Mn2VAl (space group #225) by DFT-r2SCAN => ⟨q_Bader⟩(Mn) -0.48 e, ⟨q_Bader⟩(V) 0.55 e, ⟨q_Bader⟩(Al) 0.42 e
CoNi2Ir8 (space group #12) by DFT-r2SCAN => max. atomic-sphere spin moment m_s 1.96 μB
Ca8GaAl2 (space group #12) by DFT-r2SCAN => site-projected magnetic moment of Ga -0.10 μB, site-projected magnetic moment of Al -0.03 μB
ScMg3Rh4 (space group #166) by DFT-r2SCAN => L* 78, CIE a* -1, CIELAB b* (+ yellow, − blue) 4, chroma in the CIE L*a*b* colour space 4
Hf2RuPdSb2 (space group #122), 121Sb Mössbauer spectrum by DFT-r2SCAN => isomer shift at Sb nuclei (InSb standard) 2.62 mm/s, antimony nuclear quadrupole coupling e²Qq 2.71 mm/s, V_zz at the Sb nucleus -6.19 ×10²¹ V/m², Sb quadrupolar asymmetry parameter η_Q 0.83
NdTm3S6 (space group #11) by DFT-r2SCAN => energy spacing of the two uppermost valence bands 0.33 eV
Ba5Ga2Sb (space group I4/mcm) by DFT-r2SCAN => total spin mag. moment incl. SO coupling 2.41 μB per formula unit
Ta4SnC2As (space group #187) by DFT-r2SCAN => minimum tantalum–carbon bond distance d_min 2.19 Å, minimum tantalum–arsenic bond distance d_min 2.65 Å, minimum tantalum–tin bond distance d_min 2.97 Å
BaSiP2 (space group #15) by r2SCAN+rVV10 shifted to the HSE06 gap => refractive index n for 589 nm light polarised nearly normal to the b–c plane 3.19, real part of the refractive index for E ∥ b at 589 nm 3.20, refractive index n for 589 nm light polarised at 5° to the c axis 3.23
hafnium molybdate (space group #163) by r2SCAN+rVV10 => ratio of bulk modulus to shear modulus 1.82, P-wave velocity V_P 3.51 km s⁻¹, v_t 1.98 km s⁻¹, average sound velocity 2.20 km s⁻¹, Θ_D 265 K, minimum phonon thermal conductivity 0.68 W/m·K
CsHgCdF6 (space group C2/m) by DFT-r2SCAN => 5p-projected electron count per Cs site in the occupied bands 6.0, VBM-referenced center of mass of the occupied Cs 5p partial DOS -5.22 eV, 5d-projected electron count per Hg site in the occupied bands 9.5, VBM-referenced center of mass of the occupied Hg 5d partial DOS -4.96 eV, 4d-projected electron count per Cd site in the occupied bands 9.9, VBM-referenced center of mass of the occupied Cd 4d partial DOS -5.31 eV
Mg4NiPt5 (space group #123) by DFT-r2SCAN => absorptive part ε_2 of the interband dielectric function averaged from 800 to 2500 nm 28
VWF6 (space group #148) by r2SCAN+U shifted to the HSE06 gap => refractive index for 589 nm light polarised normal to the c axis 0.73, refractive index n_c at 589 nm 0.28
Na2TlNbSe4 (space group #42) by r2SCAN+rVV10 => c-axis electron effective mass 0.78 m₀, electron m* (∥ b) 1.1 m₀, electron effective mass m_e* along the a direction 2.0 m₀
LaPtSn3 (space group Cmmm) by DFT-r2SCAN => N(E_F) with SOC 0.26 per eV per atom
BaCu2In3 (space group #191) by DFT-r2SCAN => worst-axis resistivity scaling figure of merit ρ_0 × λ 15.8 ×10⁻¹⁶ Ω m²
CrVO3 (space group #148) by DFT-HSE06 => calculated minimum direct band gap 2.78 eV
NbFeCoZn (space group #216) by DFT-r2SCAN => partial DOS of Nb 4d states at E_F per eV and Nb atom 0.25, partial DOS of Fe 3d states at E_F per eV and Fe atom 0.79, partial DOS of Co 3d states at E_F per eV and Co atom 0.37, partial DOS of Zn 3d states at E_F per eV and Zn atom 0.015
La4Te7 (space group #111) by r2SCAN+rVV10 => width of the energy range where the principal components of Re ε differ in sign 0.97 eV, absorptive part ε_2 of the interband dielectric function averaged from 800 to 2500 nm 1.1
Y2MgGe2 (space group #127) by DFT-r2SCAN => worst-axis resistivity scaling figure of merit ρ_0 × λ 48.0 ×10⁻¹⁶ Ω m²
C10H10CuN2O4 (space group #2) by r2SCAN+rVV10 => cell volume per atom 9.9 Å³ per atom
CoSbAsO6 (space group #163) by r2SCAN+U => ab-plane hole mass 5.3 m₀, hole effective mass along the c axis 15 m₀
LaPd2Ge3 (space group #139) by DFT-r2SCAN => ⟨q_Bader⟩(La) 1.58 e, ⟨q_Bader⟩(Pd) -0.71 e, ⟨q_Bader⟩(Ge) -0.05 e
Mg2TiSnO6 (space group #146) by r2SCAN shifted to the HSE06 gap => refractive index for 589 nm light polarised normal to the c axis 2.05, refractive index n_c at 589 nm 2.00
ordered AuBr0.25Cl0.75 (space group #35) by r2SCAN+rVV10 => electron m* (∥ b) 0.90 m₀, electron effective mass m_e* along the a direction 0.90 m₀, c-axis electron effective mass 1.6 m₀
U3Sb4 (space group #220) by r2SCAN+rVV10 => magnetic polarization J 0.14 T, spin polarization at the Fermi level 5 %; vs experimental value: saturation moment per atom = 0.669 μB (Th3P4 type)
IrZn6 (space group Cmmm) by DFT-r2SCAN => reflectance (λ = 450 nm) 46 %, reflectance (λ = 550 nm) 45 %, reflectance (λ = 633 nm) 47 %, reflectance (λ = 650 nm) 49 %
Mg2CuSn (space group #11) by DFT-r2SCAN => real part of the dielectric constant at a wavelength of 633 nm -2.9, imaginary permittivity ε″ at 633 nm 26
Rb2Ba2US6 (space group #12) by r2SCAN+rVV10 => E above hull 66 meV/atom, energy of cohesion 4.59 eV atom⁻¹, crystallographic density D_x 3.91 g/cm^3, formation energy E_f calculated with spin–orbit coupling (SOC) -1.829 eV atom⁻¹
La9In4 (space group #87) by DFT-r2SCAN => 5d-projected electron count per La site in the occupied bands 2.2, occupied La 5d band centre relative to E_F -1.15 eV, 4f-projected electron count per La site in the occupied bands 0.1, occupied La 4f band centre relative to E_F -0.75 eV, 5s-projected electron count per In site in the occupied bands 1.2, occupied In 5s band centre relative to E_F -5.29 eV
Zr3RhCu2 (space group Cmmm) by DFT-r2SCAN => interband ε_2 at 0.5 eV 72, interband ε_2 at 0.75 eV 72, interband ε_2 at 1 eV 52, interband ε_2 at 1.25 eV 34, interband ε_2 at 1.5 eV 23, interband ε_2 at 2 eV 14
PtAl2Br8 (space group C2/m) by DFT-HSE06 => calculated band gap 3.26 eV